GGA-PBEsol run on Sr4RuN4 [C2/c, No. 15] finished: average DOS within approximately ±0.4 eV of the Fermi level = 0.475 states/eV per atom, highest Γ-point phonon frequency of the simulation cell = 670.8 cm⁻¹
r²SCAN run on RuCu2Al [Pmmm, No. 47] finished: cell volume per atom = 12.5 Å^3/atom
HSE06+BSE run on potassium hexafluoroantimonate(V) (KSbF6) [Fm-3m, No. 225] finished: lowest direct exciton binding energy = 4.523 eV, energy of the lowest optically active exciton = 4.441 eV, refractive index at 589 nm including excitonic effects = 1.357
PET-OMat-S (machine-learned potential) run on vanadium aluminium carbide (V2AlC) [R3m, No. 160] finished: lowest ω_opt(Γ) (< 0 if imaginary) = 192.3 cm⁻¹